DFT results

wurtzite-type GaN with beryllium substituted on 16.7% and zirconium on 16.7% of the cation sites, no applied stress, one SQS realization with cell contents Ga₃₂Be₈Zr₈N₄₈ | HSE06 (remark: this method missed its lab check) | computed band-gap energy (counting any defect levels): 3.30 eV
Zn-doped, O-deficient tetragonal Hf₀.₅Zr₀.₅O₂ (P42/nmc) with Zn on 6.25% of cation sites and compensating vacancies on 3.12% of O sites, no applied stress, one SQS realization with cell contents Hf₁₅Zr₁₅Zn₂O₆₂ | HSE06 on r2SCAN+rVV10 geometries (remark: not checked against measurements) | computed band-gap energy (counting any defect levels): 5.66 eV
polar orthorhombic ZrO₂ (space group 29) with a cation-site Ge fraction of 6.25%, (111) layer under equibiaxial strain of 0%, one Zr₃₀Ge₂O₆₄ special quasi-random cell, domain-wall-free polarization reversal through the tetragonal phase | HSE06 on r2SCAN+rVV10 geometries | computed band-gap energy (at the transition state): 5.59 eV
polar orthorhombic (Pca21) HfO2 with Sc on 6.25% of the cation sites and compensating vacancies on 1.56% of the O sites, (111) film at +2% biaxial strain, one quasi-random Hf30Sc2O63 cell | HSE06 on r2SCAN+rVV10 geometries (remark: not checked against measurements) | computed band-gap energy (counting any defect levels): 5.13 eV
wurtzite-type Al₀.₆₇Sc₀.₃₃N with gallium substituted on 8.33% of the cation sites, (0001) film, in-plane biaxial strain -1%, a single quasi-random Al₂₈Sc₁₆Ga₄N₄₈ configuration | r2SCAN (remark: the same calculation in HSE06 missed its lab check) | computed band-gap energy (counting any defect levels): 3.91 eV
perovskite CaTiO₃ supercell of 8 formula units with 2 Ca replaced by Y and another 1 Ca removed, min-energy config. found, stress = 0, SG Pm | DD-PBE0 on r2SCAN+rVV10 geometries (remark: not checked against measurements) | computed band-gap energy: 4.10 eV
Pca21-phase Hf₀.₅Zr₀.₅O₂ with tin on 6.25% of its cation sites and charge-uncompensated vacancies on 1.56% of its O sites, unstressed, one Hf₁₅Zr₁₅Sn₂O₆₃ SQS, uniform polarization inversion, polar → tetragonal → reversed polar | HSE06 on r2SCAN+rVV10 geometries | computed band-gap energy (at the transition state): 3.94 eV
Gd-doped, O-deficient tetragonal ZrO₂ (P42/nmc) with Gd on 6.25% of cation sites and compensating vacancies on 1.56% of O sites, epitaxially strained to the (111) plane of the polar phase at +1% biaxial strain, in its own lowest-energy orientation, single Zr₃₀Gd₂O₆₃ SQS | HSE06 on r2SCAN+rVV10 geometries (remark: not checked against measurements; 4f levels left out) | computed band-gap energy (counting any defect levels): 5.64 eV